Computed values

We ran HSE06 hybrid DFT on In on P's site near the interface of pseudomorphic In0.5Ga0.5As on InP(001) (2.1 Å into the InP from interface 1, at a site bonded to 4 In) (remark: one site in one model; this method missed its lab check) and found that its transition level above valence band of In0.5Ga0.5As (+1/0) is 0.15 eV, its transition level below conduction band of In0.5Ga0.5As (+1/0) is 0.37 eV, its transition level above valence band of InP (+1/0) is 0.61 eV, its transition level below conduction band of InP (+1/0) is 0.71 eV, its transition level above valence band of In0.5Ga0.5As (0/-1) is 0.49 eV and its transition level below conduction band of In0.5Ga0.5As (0/-1) is 0.03 eV.
We ran HSE06 hybrid DFT on substitutional nitrogen (N_O) with additional fluorine near the a-SiO2/a-InGaZnO4 heterointerface (1.3 Å into the amorphous InGaZnO4 from interface 1) (remark: one site in one model; its depth differs with its charge) and found that its net spin moment (charge state +4) is 0.00 μB.